DFT results

Within PBE+D3(BJ), ordered Sn0.75Ge0.25S2 (I-42m, No. 121) is found to have a density of 3.853 g/cm³, a mean distance to the nearest neighbour of 2.354 Å, a lattice constant a of 5.227 Å, a lattice constant c of 21.62 Å, a mean distance from Ge to its 4 nearest neighbours of 2.258 Å and a mean distance from Sn to its 4 nearest neighbours of 2.428 Å.

The Pt_Rh defect in Ru4Rh (P63/mmc, No. 194) (25% Pt) was studied in DFT-PBE, where its density of states within about 0.4 eV of the Fermi level equals 0.981 states/eV per atom.

Within DFT-PBE, Hf4C3N (Cmmm, No. 65) is found to have a density of states within about 0.4 eV of the Fermi level of 0.169 states/eV per atom.

PtNiAl2 (I4/mmm, No. 139) was studied in DFT-PBEsol, where its lowest optical phonon at the zone centre (negative if imaginary) equals 83.80 cm⁻¹.